First-principles data

Calculations on an O atom (neighbours Ga at 1.86 Å (which has 4 O), Ga at 1.87 Å (5 O), Ga at 2.09 Å (5 O)) in a-In-Ga-O (cation ratio In:Ga = 1:5) (quenched, defect-free, sample ID 3) with r²SCAN (remark: not checked against measurements; a learned potential made the glass) yield an initial-state O 1s binding energy relative to the average for oxygen in the defect-free film of -0.05 eV.